TASK run on Zr3Ti3GeSi2 (P31m), neutral Zr vacancy, 27-atom cell finished: density of states within about 0.4 eV of the Fermi energy = 0.683 states/eV per atom